Simulation summary

r²SCAN run on ZnS [P3m1] finished: high-frequency relative permittivity = 5.42, ionic permittivity = 3.08, refr. index = 2.33, optical anisotropy Δn = 0.005, normal-incidence reflectivity from ε∞ = 0.159, electronic contribution to the polarizability = 5.57 Å³ per formula unit [lab value: ZnS (phase not stated): electronic permittivity 5.2, refractive index 2.356 (Ag-activated); ZnS (wurtzite, P63mc): size of the birefringence 0.004 (single crystal, at 1400 nm)]